ωB97X-D3(BJ) run on gaseous TiCl4(SMe2), name: tetrachloro(dimethyl sulfide)titanium finished: largest angle subtended at Ti by Cl and S = 176 deg